Computed values

Q: What does PBEsol give for the (0001) surface of Pt2Cu (P63/mmc) (6.6 Å film)?
A: The surface energy γ is 1.32 J/m2.

Task: estimate the HSE06 result for Hf5CdSi4 (P1, No. 1) (near configuration).
Answer: DOS within ~0.4 eV of E_F 0.364 states/eV per atom

Task: estimate the PBEsol+SOC result for the (100) PuMn2Si2 surface (I4/mmm, No. 139) (film thickness 3.8 Å) (remark: doubtful).
Answer: magnetization M 0.20 μB/atom

Q: What does SOGGA give for a neutral Se vacancy (3-fold site) in Ga2Se3 (I41md) (40-atom cell)?
A: The calculated max. energy gap near E_F is 1.434 eV and the calculated electronic gap between occupied and empty levels is 1.434 eV.
Measurements on undoped Ga2Se3 (phase not stated) find a band gap of 1.9 eV.

Task: estimate the PBEsol result for the (001) ScNb2O6 surface (P2_1/c, No. 14) (film thickness 8.5 Å).
Answer: DOS within ~0.2 eV of E_F 0.164 states/eV per atom

Q: What does PET-OMat-S (machine-learned potential) give for SnGe3RuP4 (P1, No. 1)?
A: The cell volume per atom is 19.6 Å^3/atom.

Task: estimate the LDA result for the (110) Ca3Zn2Ga surface (P4/mmm, No. 123) (film thickness 7.6 Å) (remark: doubtful: it includes the strain energy of another functional's geometry).
Answer: surface energy γ 0.99 J/m2

Task: estimate the PBEsol result for beryllium replacing silicon in Fe5Si3 (P6_3/mcm, No. 193) (1/12 substitution).
Answer: DOS within ~0.4 eV of E_F 0.916 states/eV per atom, electron spin polarization in an energy window around E_F -31.52 %, total spin moment m_s of the cell 29.65 μB and maximum site-projected spin moment 2.204 μB

Task: estimate the PBEsol result for the (10-11) Sc4Ir2Rh surface (R-3m, No. 166) (film thickness 7.6 Å).
Answer: electron work function 3.03 eV

Task: estimate the PBEsol result for the (101) BaMg3La2 surface (P4/mmm, No. 123) (film thickness 11.4 Å).
Answer: surface energy γ 0.82 J/m2

Task: estimate the HSE06 result for Ge substituting for N in CdCN2 (R-3m) (6.25% Ge) (remark: doubtful: the cells may be in different spin or electronic states, so their differences needn't come from the stated change).
Answer: calculated max. energy gap near E_F 1.395 eV and calculated electronic gap between occupied and empty levels 0.000 eV

Q: What does AM05 give for Lu substituting for Au in L12 AuCu3 (Pm-3m) (1 in 8) (remark: doubtful: it includes the strain energy of another functional's geometry)?
A: The substitutional energy is -0.13 eV.